DFT results

r²SCAN with HSE06's shift run on amorphous Ti0.53Ta0.47O2.235 (remark: a learned potential made the glass) finished: calculated Tauc gap = 4.262 eV, index of refraction at 633 nm = 2.234
r²SCAN with HSE06's shift run on amorphous Si0.7Al0.2Ca0.1OxNy (N/(N+O) = 0.42) (remark: a learned potential made the glass) finished: calculated Tauc gap = 5.346 eV, index of refraction at 633 nm = 1.773